DFT results

CsAgSn2 [Fd-3m], (110) surface by r2SCAN → work function φ 2.4 eV